DFT results

Sc₄TlAl (213̄0) (P6̄m2) was studied in r2SCAN meta-GGA, where its E_surf equals 1.33 J/m^2.